Relaxed structures from a DFT study of interstitial Hf at the 90° Shockley partial in Si (Fd-3m)

They can include metastable forms and reference structures, such as a clean host or a free molecule. Learned potentials proposed many of the starting structures, and made any amorphous part.

The defect in the dipole's cell (HfSi576, charge +1, net moment 1 μB), relaxed in r2SCAN:
577
Lattice="18.8433 -18.9121 -0.0004 21.0148 18.9121 -0.0003 0 0 15.3992" pbc="T T T"
Si 16.448 -13.004 0.032
Si 23.09 -12.978 0.043
Si 18.665 -12.21 0.031
Si 25.264 -12.135 0.042
Si 11.926 -9.86 0.022
Si 25.245 -9.793 0.001
Si 7.478 -6.654 0.042
Si 9.709 -5.79 0.04
Si 35.857 0.383 0.037
Si 30.65 3.423 0.018
Si 30.688 5.824 0.014
Si 32.932 6.65 0.025
Si 26.252 9.062 0.003
Si 28.492 9.86 0.025
Si 15.199 12.145 0.035
Si 21.768 12.202 0.023
Si 17.386 12.938 0.002
Si 23.979 12.998 0.036
Si 17.317 15.272 0.015
Si 21.01 -16.148 0.082
Si 16.544 -15.363 0.065
Si 9.7 -3.373 0.062
Si 32.028 -2.95 0.105
Si 5.079 -2.745 0.093
Si 38.069 -0.41 0.08
Si 35.348 2.718 0.064
Si 8.642 2.902 0.128
Si 4.343 3.578 0.092
Si 23.886 15.357 0.069
Si 19.47 16.138 0.051
Si 4.744 -0.39 0.242
Si 2.488 0.406 0.16
Si 9.09 0.623 0.525
Si 32.6 -0.62 0.702
Si 11.356 0.629 1.427
Si 15.732 -0.401 1.705
Si 13.148 -3.478 1.826
Si 15.447 -2.747 1.83
Si 34.726 -0.602 1.817
Si 22.34 -0.39 1.823
Si 17.991 0.387 1.778
Si 24.569 0.425 1.812
Si 18.273 2.734 1.833
Si 11.769 2.912 1.789
Si 13.983 3.595 1.813
Si 15.274 -12.26 1.946
Si 15.272 -9.875 1.92
Si 21.951 -9.84 1.923
Si 28.522 -9.79 1.882
Si 17.508 -9.08 1.915
Si 10.811 -9.031 1.948
Si 24.15 -9.023 1.921
Si 30.756 -6.781 1.899
Si 17.548 -6.712 1.882
Si 24.177 -6.676 1.889
Si 13.085 -5.86 1.877
Si 19.782 -5.916 1.882
Si 26.387 -5.887 1.88
Si 19.889 -3.556 1.851
Si 26.458 -3.541 1.85
Si 28.662 -2.754 1.885
Si 22.122 -2.744 1.855
Si 28.744 -0.328 1.92
Si 24.932 2.763 1.869
Si 20.507 3.543 1.852
Si 27.224 3.517 1.88
Si 34.049 5.817 1.949
Si 14.049 5.934 1.853
Si 20.626 5.9 1.88
Si 27.314 5.889 1.911
Si 16.259 6.689 1.876
Si 22.856 6.699 1.893
Si 9.684 6.805 1.868
Si 16.291 9.03 1.912
Si 22.901 9.061 1.919
Si 11.904 9.81 1.875
Si 18.488 9.832 1.916
Si 25.13 9.851 1.931
Si 18.465 12.182 1.947
Si 17.691 -16.154 1.99
Si 19.889 -15.352 1.997
Si 19.784 -12.997 1.96
Si 21.983 -12.195 1.961
Si 10.829 -6.625 1.953
Si 32.95 -6.036 1.986
Si 6.325 -5.885 1.972
Si 6.256 -3.513 2.006
Si 35.099 -2.909 1.962
Si 8.475 -2.648 2.022
Si 31.73 2.669 1.994
Si 5.438 2.772 2.026
Si 34.07 3.405 1.965
Si 7.564 3.667 2.039
Si 7.506 5.999 1.972
Si 29.578 6.638 1.952
Si 29.604 9.039 1.952
Si 25.115 12.22 1.956
Si 20.658 12.988 1.953
Si 20.56 15.342 1.983
Si 22.75 16.149 2
Si 32.931 -3.716 2.092
Si 1.421 -0.404 2.08
Si 39.024 0.398 2.05
Si 5.813 0.425 2.19
Si 31.08 0.393 2.231
Si 8.09 -0.31 2.382
Si 12.369 -0.306 3.424
Si 14.66 0.402 3.606
Si 12.028 -2.649 3.743
Si 19.047 -0.408 3.722
Si 14.988 2.746 3.732
Si 10.768 3.761 3.739
Si 18.626 -9.86 3.844
Si 25.225 -9.819 3.849
Si 14.163 -9.061 3.841
Si 20.843 -9.062 3.842
Si 27.422 -9.042 3.808
Si 14.196 -6.678 3.806
Si 20.875 -6.704 3.81
Si 27.424 -6.722 3.802
Si 29.639 -6.036 3.795
Si 16.449 -5.912 3.802
Si 23.09 -5.897 3.811
Si 29.66 -3.726 3.779
Si 16.547 -3.548 3.763
Si 23.184 -3.545 3.782
Si 18.806 -2.761 3.773
Si 25.401 -2.75 3.782
Si 25.551 -0.395 3.756
Si 21.286 0.408 3.751
Si 27.748 0.424 3.823
Si 28.306 2.736 3.842
Si 21.583 2.756 3.781
Si 17.211 3.527 3.761
Si 23.838 3.559 3.797
Si 17.323 5.881 3.796
Si 23.956 5.919 3.821
Si 10.775 6.067 3.782
Si 12.993 6.741 3.782
Si 19.537 6.685 3.809
Si 26.206 6.697 3.837
Si 19.58 9.04 3.837
Si 13.002 9.062 3.805
Si 15.209 9.805 3.846
Si 21.792 9.843 3.848
Si 21.007 -16.153 3.928
Si 16.512 -15.383 3.893
Si 16.429 -13.019 3.872
Si 23.081 -12.99 3.891
Si 18.65 -12.223 3.874
Si 25.253 -12.153 3.89
Si 11.925 -9.862 3.868
Si 7.48 -6.653 3.893
Si 9.71 -5.79 3.89
Si 9.702 -3.373 3.912
Si 5.081 -2.748 3.941
Si 37.848 -0.422 3.914
Si 35.506 0.341 3.888
Si 35.297 2.714 3.883
Si 30.646 3.429 3.948
Si 4.339 3.57 3.939
Si 30.685 5.83 3.906
Si 32.932 6.646 3.878
Si 26.25 9.072 3.858
Si 28.492 9.863 3.879
Si 15.194 12.132 3.902
Si 21.77 12.201 3.875
Si 17.366 12.96 3.882
Si 23.981 12.997 3.885
Si 17.291 15.306 3.936
Si 23.888 15.355 3.917
Si 19.445 16.149 3.909
Si 31.781 -2.853 3.971
Si 2.499 0.404 4.001
Si 8.642 2.901 3.977
Si 4.752 -0.392 4.088
Si 31.147 -0.609 4.384
Si 9.09 0.623 4.375
Si 11.355 0.629 5.277
Si 28.974 -0.646 5.453
Si 15.729 -0.401 5.561
Si 17.986 0.386 5.641
Si 11.768 2.912 5.64
Si 28.519 -9.792 5.73
Si 30.737 -6.779 5.727
Si 17.557 -6.701 5.732
Si 24.152 -6.706 5.741
Si 13.088 -5.86 5.728
Si 19.79 -5.909 5.733
Si 26.355 -5.94 5.727
Si 19.893 -3.551 5.704
Si 26.403 -3.61 5.709
Si 13.15 -3.479 5.677
Si 28.61 -2.932 5.691
Si 15.449 -2.748 5.683
Si 22.127 -2.743 5.71
Si 22.336 -0.389 5.687
Si 24.563 0.425 5.694
Si 18.272 2.734 5.687
Si 24.923 2.767 5.729
Si 20.505 3.543 5.71
Si 13.981 3.595 5.664
Si 14.047 5.934 5.704
Si 20.624 5.901 5.734
Si 16.259 6.682 5.725
Si 22.854 6.701 5.749
Si 9.682 6.804 5.719
Si 11.902 9.816 5.726
Si 17.673 -16.155 5.822
Si 19.875 -15.359 5.837
Si 13.083 -13.026 5.804
Si 19.774 -13.003 5.805
Si 15.31 -12.22 5.796
Si 21.973 -12.206 5.808
Si 21.938 -9.853 5.772
Si 15.29 -9.848 5.769
Si 17.522 -9.064 5.765
Si 10.815 -9.031 5.798
Si 24.134 -9.046 5.77
Si 10.831 -6.625 5.803
Si 32.919 -5.985 5.805
Si 6.327 -5.885 5.824
Si 34.996 -2.776 5.836
Si 38.978 0.394 5.831
Si 27.211 3.539 5.764
Si 34.165 3.513 5.821
Si 27.31 5.906 5.771
Si 7.504 5.997 5.822
Si 29.575 6.652 5.824
Si 16.293 9.02 5.761
Si 29.603 9.049 5.811
Si 22.9 9.062 5.772
Si 18.488 9.828 5.766
Si 25.128 9.856 5.786
Si 18.467 12.178 5.797
Si 25.115 12.224 5.809
Si 20.655 12.995 5.799
Si 20.562 15.352 5.828
Si 22.752 16.151 5.841
Si 32.863 -3.649 5.87
Si 6.256 -3.512 5.855
Si 8.475 -2.648 5.871
Si 1.391 -0.406 5.884
Si 34.572 -0.436 5.921
Si 31.932 2.681 5.86
Si 5.436 2.771 5.875
Si 7.564 3.666 5.889
Si 5.813 0.425 6.038
Si 8.09 -0.31 6.233
Si 32.293 0.339 6.159
Si 12.366 -0.306 7.275
Si 28.015 0.322 7.411
Si 25.725 -0.394 7.541
Si 14.655 0.403 7.459
Si 29.647 -6.05 7.649
Si 29.657 -3.748 7.627
Si 16.552 -3.546 7.616
Si 23.199 -3.533 7.639
Si 18.814 -2.76 7.629
Si 25.42 -2.74 7.63
Si 12.027 -2.649 7.593
Si 19.055 -0.407 7.582
Si 21.299 0.405 7.617
Si 14.984 2.748 7.583
Si 28.38 2.672 7.636
Si 21.585 2.755 7.637
Si 17.208 3.527 7.613
Si 10.767 3.763 7.59
Si 17.321 5.879 7.647
Si 10.774 6.069 7.633
Si 12.993 6.746 7.633
Si 16.455 -12.992 7.725
Si 23.077 -12.992 7.739
Si 18.67 -12.205 7.727
Si 25.25 -12.157 7.74
Si 11.931 -9.853 7.721
Si 18.638 -9.845 7.696
Si 25.223 -9.823 7.7
Si 14.17 -9.054 7.692
Si 20.853 -9.052 7.694
Si 27.42 -9.046 7.66
Si 7.48 -6.65 7.746
Si 14.2 -6.673 7.658
Si 20.884 -6.694 7.664
Si 27.427 -6.727 7.653
Si 16.454 -5.909 7.654
Si 23.098 -5.889 7.664
Si 9.711 -5.79 7.74
Si 35.359 2.758 7.749
Si 23.839 3.558 7.657
Si 30.712 5.805 7.744
Si 23.957 5.919 7.675
Si 19.534 6.686 7.66
Si 26.205 6.704 7.694
Si 32.948 6.659 7.731
Si 19.579 9.041 7.687
Si 13 9.067 7.654
Si 26.25 9.077 7.712
Si 15.205 9.817 7.678
Si 21.789 9.847 7.697
Si 28.493 9.866 7.736
Si 15.187 12.148 7.709
Si 21.768 12.207 7.72
Si 17.36 12.982 7.712
Si 23.979 13.003 7.734
Si 17.277 15.333 7.738
Si 19.446 16.153 7.749
Si 20.997 -16.154 7.771
Si 16.555 -15.352 7.75
Si 9.702 -3.374 7.761
Si 31.79 -2.886 7.81
Si 5.08 -2.744 7.788
Si 37.977 -0.4 7.784
Si 2.467 0.4 7.828
Si 35.738 0.407 7.769
Si 8.641 2.903 7.827
Si 30.718 3.391 7.766
Si 4.332 3.567 7.786
Si 23.888 15.362 7.764
Si 4.731 -0.39 7.924
Si 31.338 -0.603 8.179
Si 9.092 0.625 8.223
Si 11.354 0.631 9.128
Si 29.096 -0.588 9.229
Si 15.727 -0.401 9.411
Si 13.148 -3.478 9.527
Si 28.674 -2.874 9.533
Si 15.447 -2.747 9.532
Si 22.418 -0.388 9.52
Si 17.984 0.387 9.492
Si 24.687 0.406 9.501
Si 18.269 2.735 9.538
Si 11.767 2.914 9.49
Si 13.98 3.6 9.515
Si 15.325 -12.208 9.649
Si 15.299 -9.839 9.622
Si 21.95 -9.841 9.624
Si 28.521 -9.788 9.583
Si 17.531 -9.056 9.617
Si 24.146 -9.03 9.621
Si 30.747 -6.775 9.583
Si 17.565 -6.694 9.584
Si 24.173 -6.686 9.592
Si 32.945 -6.015 9.638
Si 13.087 -5.859 9.578
Si 19.799 -5.903 9.587
Si 26.38 -5.91 9.576
Si 26.456 -3.57 9.557
Si 19.91 -3.545 9.559
Si 22.15 -2.737 9.567
Si 24.965 2.755 9.564
Si 20.502 3.543 9.559
Si 27.262 3.502 9.564
Si 14.045 5.94 9.555
Si 20.624 5.899 9.582
Si 27.331 5.878 9.6
Si 16.256 6.691 9.571
Si 22.851 6.703 9.598
Si 9.682 6.806 9.571
Si 16.289 9.031 9.599
Si 22.899 9.064 9.62
Si 11.904 9.82 9.582
Si 18.485 9.838 9.609
Si 25.127 9.859 9.635
Si 18.463 12.19 9.63
Si 20.656 12.996 9.646
Si 17.696 -16.143 9.683
Si 19.892 -15.348 9.693
Si 13.099 -13.013 9.657
Si 19.787 -12.993 9.658
Si 21.984 -12.196 9.66
Si 10.817 -9.03 9.65
Si 10.83 -6.624 9.654
Si 6.324 -5.878 9.671
Si 32.92 -3.695 9.678
Si 6.255 -3.507 9.703
Si 35.037 -2.78 9.664
Si 8.475 -2.647 9.72
Si 34.741 -0.421 9.714
Si 39.041 0.41 9.715
Si 31.98 2.662 9.701
Si 5.432 2.772 9.723
Si 34.193 3.531 9.675
Si 7.56 3.667 9.738
Si 7.503 5.999 9.672
Si 29.595 6.629 9.663
Si 29.611 9.035 9.658
Si 25.114 12.227 9.657
Si 20.563 15.351 9.67
Si 22.753 16.153 9.692
Si 1.429 -0.399 9.757
Si 32.52 0.34 9.911
Si 5.806 0.425 9.876
Si 8.085 -0.309 10.075
Si 12.363 -0.306 11.125
Si 28.081 0.354 11.216
Si 14.652 0.403 11.307
Si 12.025 -2.649 11.443
Si 19.075 -0.407 11.417
Si 25.786 -0.389 11.411
Si 21.331 0.403 11.438
Si 14.984 2.747 11.431
Si 10.765 3.764 11.44
Si 18.644 -9.841 11.548
Si 14.171 -9.054 11.543
Si 20.86 -9.045 11.546
Si 27.429 -9.027 11.511
Si 14.2 -6.673 11.508
Si 20.897 -6.688 11.516
Si 27.442 -6.702 11.504
Si 29.657 -6.005 11.495
Si 16.454 -5.907 11.503
Si 23.115 -5.879 11.516
Si 29.709 -3.691 11.479
Si 16.551 -3.544 11.464
Si 23.232 -3.525 11.495
Si 18.813 -2.757 11.474
Si 25.466 -2.729 11.488
Si 28.394 2.69 11.481
Si 21.595 2.754 11.476
Si 17.206 3.532 11.462
Si 23.853 3.549 11.486
Si 17.318 5.887 11.495
Si 23.962 5.912 11.515
Si 10.774 6.07 11.484
Si 12.991 6.749 11.487
Si 19.534 6.686 11.506
Si 26.213 6.685 11.525
Si 19.579 9.039 11.528
Si 13.002 9.073 11.508
Si 15.212 9.809 11.529
Si 21.789 9.846 11.545
Si 21.008 -16.147 11.628
Si 16.563 -15.349 11.607
Si 16.46 -12.989 11.579
Si 23.085 -12.984 11.592
Si 18.676 -12.201 11.58
Si 25.257 -12.146 11.592
Si 11.932 -9.855 11.573
Si 25.233 -9.81 11.551
Si 7.477 -6.648 11.59
Si 9.709 -5.789 11.59
Si 9.699 -3.372 11.612
Si 31.883 -2.936 11.612
Si 5.082 -2.744 11.639
Si 35.768 0.403 11.631
Si 35.368 2.754 11.606
Si 30.74 3.356 11.611
Si 4.34 3.575 11.64
Si 30.725 5.784 11.591
Si 32.953 6.657 11.582
Si 26.253 9.065 11.552
Si 28.491 9.868 11.574
Si 15.204 12.135 11.553
Si 21.77 12.204 11.567
Si 17.374 12.976 11.559
Si 23.98 13.001 11.584
Si 17.298 15.326 11.576
Si 23.889 15.359 11.613
Si 19.463 16.151 11.6
Si 38.007 -0.401 11.651
Si 2.51 0.41 11.686
Si 8.639 2.904 11.677
Si 31.583 -0.635 11.838
Si 4.757 -0.388 11.779
Si 9.081 0.624 12.073
Si 29.464 -0.464 12.865
Si 11.348 0.629 12.977
Si 15.732 -0.4 13.254
Si 17.992 0.388 13.327
Si 24.674 0.41 13.34
Si 11.765 2.911 13.339
Si 28.525 -9.78 13.431
Si 30.761 -6.751 13.418
Si 17.561 -6.697 13.433
Si 24.195 -6.664 13.446
Si 13.086 -5.86 13.428
Si 19.795 -5.904 13.433
Si 26.408 -5.868 13.428
Si 13.148 -3.478 13.376
Si 19.903 -3.546 13.401
Si 26.518 -3.519 13.43
Si 15.446 -2.747 13.38
Si 22.141 -2.736 13.404
Si 28.739 -2.748 13.372
Si 22.41 -0.387 13.36
Si 18.274 2.737 13.382
Si 24.951 2.757 13.408
Si 20.509 3.544 13.401
Si 27.242 3.495 13.404
Si 13.979 3.595 13.363
Si 14.047 5.934 13.403
Si 20.625 5.902 13.429
Si 27.324 5.875 13.445
Si 16.256 6.691 13.425
Si 22.856 6.699 13.441
Si 9.685 6.812 13.421
Si 11.904 9.833 13.436
Si 17.698 -16.144 13.541
Si 19.895 -15.344 13.549
Si 13.092 -13.03 13.51
Si 19.791 -12.988 13.512
Si 15.317 -12.218 13.501
Si 21.99 -12.187 13.512
Si 15.294 -9.846 13.472
Si 21.959 -9.831 13.476
Si 17.526 -9.06 13.467
Si 10.813 -9.03 13.498
Si 24.159 -9.013 13.472
Si 10.829 -6.625 13.503
Si 32.97 -6.037 13.493
Si 6.324 -5.883 13.522
Si 32.961 -3.723 13.512
Si 35.071 -2.798 13.513
Si 34.182 3.505 13.532
Si 7.508 6.004 13.523
Si 29.58 6.645 13.485
Si 16.289 9.033 13.456
Si 29.604 9.044 13.494
Si 22.9 9.061 13.467
Si 18.491 9.823 13.455
Si 25.129 9.851 13.48
Si 18.474 12.169 13.472
Si 25.113 12.221 13.506
Si 20.662 12.988 13.496
Si 20.572 15.342 13.52
Si 22.76 16.151 13.542
Si 6.253 -3.511 13.555
Si 8.472 -2.647 13.572
Si 1.462 -0.398 13.602
Si 34.761 -0.44 13.566
Si 39.091 0.416 13.556
Si 31.962 2.636 13.582
Si 5.437 2.774 13.576
Si 7.564 3.67 13.59
Si 5.807 0.426 13.74
Si 32.476 0.297 13.818
Si 8.085 -0.309 13.933
Si 12.367 -0.306 14.972
Si 14.658 0.402 15.153
Si 27.867 0.37 15.244
Si 16.548 -3.547 15.311
Si 23.2 -3.534 15.334
Si 18.809 -2.759 15.319
Si 25.418 -2.731 15.328
Si 12.026 -2.649 15.292
Hf 30.128 -1.023 15.255
Si 19.064 -0.407 15.259
Si 25.652 -0.388 15.308
Si 21.312 0.405 15.278
Si 14.987 2.746 15.279
Si 28.325 2.692 15.347
Si 21.591 2.754 15.325
Si 17.21 3.53 15.309
Si 23.848 3.552 15.335
Si 10.768 3.762 15.289
Si 17.321 5.885 15.345
Si 10.776 6.068 15.332
Si 12.995 6.742 15.332
Si 18.635 -9.85 15.397
Si 14.163 -9.06 15.392
Si 20.851 -9.052 15.394
Si 27.449 -9.006 15.361
Si 14.196 -6.677 15.357
Si 20.884 -6.696 15.362
Si 27.462 -6.668 15.356
Si 29.705 -5.998 15.36
Si 16.45 -5.911 15.351
Si 23.099 -5.886 15.361
Si 29.712 -3.652 15.365
Si 23.961 5.913 15.364
Si 19.536 6.687 15.357
Si 26.213 6.684 15.376
Si 19.579 9.043 15.384
Si 13.006 9.065 15.352
Si 15.211 9.815 15.391
Si 21.791 9.843 15.396
